[r²SCAN] glassy InGaZnO4, O atom (neighbours Ga at 1.93 Å (which has 5 O), Zn at 2.15 Å (4 O), In at 2.23 Å (6 O), In at 2.23 Å (4 O); 2.47 Å from the defect) at an O vacancy (charge +2; the missing O was bonded to 1 In, 1 Ga and 1 Zn; nearest metals Ga at 2.1 Å, Zn at 2.1 Å, In at 2.5 Å, Ga at 3.0 Å and Zn at 3.4 Å) (remark: such values missed their lab check; a learned potential made the glass): ¹⁷O NMR quadrupolar coupling parameter C_Q = 2.99 MHz, EFG asymmetry parameter η = 0.41